DFT results

At the r2SCAN+rVV10 level, Hg3K2Sn2 in R-3m, rhombohedral shows a rigidity modulus of 4 GPa and an elastic modulus of 11 GPa.
At the r²SCAN level, Hf3N6W in R-3, rhombohedral shows a magnetic moment per atom of 0.00 μB/atom.
According to r2SCAN+rVV10, Heusler Co2FeSi (331) has a vacuum work function of 4.45 eV.
At the HSE06 level, KOsO3 in R-3 shows a calculated VBM–CBM gap of 2.10 eV.
At the r2SCAN+rVV10 level, Pb3PoS2 in R-3m, rhombohedral shows a magnetic moment per atom of 0.00 μB/atom.
According to r²SCAN, Ge2N in P-3m1, trigonal has a volume of 16.0 Å3/atom.
According to GGA-PBEsol, Al4LaSi3 in Cmcm, orthorhombic has a volume of 19.0 Å3/atom.
At the r²SCAN level, BLa7 in P2_1/m, monoclinic shows a mass density of 5.95 g/cc, an E_coh of 4.32 eV atom⁻¹ and a D(EF) of 0.95 per eV per atom.
Experimentally, Mg2Si2O6 (enstatite, Pbca) has a formation enthalpy of -3089.4 kJ/mol (298 K). At the r²SCAN level, MgSiO3 (magnesium metasilicate) in P6_3/mmc, hexagonal shows an E_form of -2.77 eV atom⁻¹.
According to r2SCAN+U+rVV10, Bi2FePdO6 in P1 has a mass density of 8.74 g/cc and an energy above the convex hull of competing phases of 34 meV/atom.
At the r2SCAN+U level, Ga2GeO5 in P-1, triclinic shows a magnetic moment per atom of 0.00 μB/atom.
At the r2SCAN+rVV10 level, CaGeTe2 in Pm shows a magnetic moment per atom of 0.00 μB/atom.
According to r²SCAN, CuFeO5V in C2/c, monoclinic has a magnetic moment per atom of 0.00 μB/atom.
According to r2SCAN+U, GeMnO6Ti2 in R3, rhombohedral has a maximum local magnetic moment of 4.30 μ_B, a spontaneous magnetization of 0.00 T and an energy advantage of parallel spin alignment over the best alternative arrangement of -6 meV per magnetic atom.
According to r2SCAN+U, CaFe10O16 in C222_1, orthorhombic has a magnetic moment per atom of 0.37 μB/atom.
According to diffusion Monte Carlo on cohesion (with LDA's fixed nodes), B12C2Si in Cm, monoclinic has a DMC cohesive energy of 6.21 eV atom⁻¹.
According to r²SCAN, Hf7NiPd9ScSn8 in R3m, rhombohedral has a bulk modulus B0 of 134 GPa.
At the r2SCAN+U level, Ca4NiO5 in Imm2, orthorhombic shows a mass density of 3.81 g/cc and an energy above the convex hull of competing phases of 65 meV/atom.
According to r2SCAN+DMFT at 600 K, paramagnetic, N2TiZr2 in C2/m, monoclinic has a mass renormalisation factor within DMFT of 1.10, an electronic specific heat coefficient γ per formula unit from dynamical mean-field theory of 4.2 mJ/(mol K²), a max. local √⟨m_z²⟩ (DMFT) of 1.45 μ_B, a largest screened local moment along one axis from paramagnetic DMFT of 0.10 μ_B and a DMFT gap in the paramagnetic phase of 0.0 eV.
At the r2SCAN+U level, O20Tc3Ti7 in I4_1md, tetragonal shows a rigidity modulus of 109 GPa and an elastic modulus of 284 GPa.
According to r2SCAN+U, F6FeMo (101) in Pmn2_1, orthorhombic has a surface energy per unit area of 0.60 J/m2.
At the r2SCAN+rVV10 level, BiInSe5W in P-3, trigonal shows a calculated VBM–CBM gap of 0.20 eV.
At the r2SCAN+rVV10 level, Ge2Se5 in I41/acd shows an E_form of -0.21 eV atom⁻¹.
At the r²SCAN level, Y2Ge in Pnma shows a volume of 26.0 Å3/atom.
At the HSE06 level, MgNa4O6W in Fdd2, orthorhombic shows a calculated smallest direct band-gap energy Eg,dir of 5.06 eV and a bandgap calculated with spin–orbit coupling (SOC) of 4.89 eV.
At the r²SCAN level, CuLiN4P2 in I-4, tetragonal shows a magnetic moment per atom of 0.00 μB/atom.
At the r²SCAN level, ClO3SbTe in R32, rhombohedral shows a volume of 21.0 Å3/atom.
According to r2SCAN+rVV10, Cu3AlP2 in P3m1 (no spin) has a volume of 15.4 Å3/atom.
According to r²SCAN, CMnNa (001) in P4/nmm, tetragonal has a surface energy per unit area of 0.27 J/m2.
At the PBEsol+DMFT at 600 K with a fixed double counting level, Fe6MoTa2 in R-3m, rhombohedral (double counting: fixed, bands: pbesol, kelvin: 600) shows a DMFT magnetic-ion character of the band-edge states (lesser of the two edge values, 0 if there is no gap or a broad band defines it) of 0.00 %.
According to r²SCAN, Co3FeMgY in R3m, rhombohedral has a bulk modulus B0 of 117 GPa.
According to GGA-PBEsol, BOTi3 in Cmcm, orthorhombic has a mass density of 5.05 g/cc, an energy above the convex hull of competing phases of 26 meV/atom and a D(EF) of 0.70 per eV per atom.